{"formula": "CaSbAsO₆", "sg": "P-31m, No. 162", "xc": "DFT-PBEsol", "atomic volume [Å³/atom]": 13}
{"formula": "Mg₂Ti₂Ir₂InAl", "sg": "P-4m2, No. 115", "case": "+1% isotropic strain within the (001) plane", "xc": "evGW0@r2SCAN", "calculated minimum direct band gap [eV]": 1.444, "median photon energy hν for optical transitions [eV]": 3.055}
{"formula": "GaInPAs", "sg": "I-4m2, No. 119", "xc": "DFT-HSE06", "atomic volume [Å³/atom]": 24}
{"formula": "Hf₂Si (dihafnium silicide)", "sg": "I4/mcm, No. 140", "xc": "DFT-PBEsol", "atomic volume [Å³/atom]": 18}
{"formula": "BaLuP2O8", "sg": "P-3m1", "xc": "TM", "density of states within about 0.4 eV of the Fermi energy [states/eV per atom]": 0.784}
{"formula": "CsHAs₂MoO₉", "sg": "P2₁/c, No. 14", "xc": "DFT-PBEsol", "frequency of the lowest Γ-point optical mode (negative values denote imaginary frequencies) [cm-1]": 14.45, "orientationally averaged electronic relative permittivity ε_r,∞": 2.988, "directionally averaged long-wavelength refractive index": 1.729}
{"formula": "Zn₃Se₂Te", "sg": "I-4m2, No. 119", "xc": "PBE0-1/3", "calculated minimum direct band gap [eV]": 3.201, "median photon energy hν for optical transitions [eV]": 7.220}
{"formula": "Ga₃BP₄", "sg": "Amm2, No. 38", "xc": "DFT-PBEsol", "remark": "doubtful", "effective mass of electrons [mₑ]": 0.38}
{"formula": "Zn₃Ga₃Si₂TaO₁₄", "sg": "P321, No. 150", "xc": "DFT-HSE06", "mass density [g/cm3]": 5.603, "average distance from each atom to its closest neighbor [Å]": 1.781, "unit-cell parameter a [Å]": 7.864, "length of lattice vector c [Å]": 4.794, "mean distance d_avg of the 4 nearest atoms from the Ga site [Å]": 1.861}
{"formula": "NdMgPO", "sg": "R-3m", "xc": "MACE-MPA-0 (machine-learned potential)", "frequency of the lowest Γ-point optical mode (negative values denote imaginary frequencies) [cm-1]": 85.60}
{"formula": "CdInSbSe", "sg": "R3m, No. 160", "xc": "SevenNet-l3i5 (machine-learned potential)", "K_0 [GPa]": 41}
{"formula": "HfS₂ (hafnium(IV) sulfide)", "sg": "R-3m, No. 166", "xc": "DFT (LDA)", "atomic volume [Å³/atom]": 21}
{"formula": "CoSn₂Si₂", "sg": "C2/m, No. 12", "xc": "MACE-MPA-0 (machine-learned potential)", "atomic volume [Å³/atom]": 18}
{"formula": "C9H8BrNO", "sg": "P-1", "xc": "DFT (LDA)", "remark": "doubtful", "effective mass of electrons [mₑ]": 2.80}
{"formula": "MgPd₆In", "sg": "P4/mmm, No. 123", "xc": "DFT-HSE06", "remark": "doubtful: the k-mesh, or the interpolation on it, may be too coarse", "single-crystal elastic constant C33 [GPa]": 155.2, "single-crystal elastic constant C44 [GPa]": 59.77}
{"formula": "Li2AgTaSeS3", "sg": "Cm", "case": "Cm order with 50% unlike pairs", "xc": "DFT-PBEsol", "atomic volume [Å³/atom]": 25}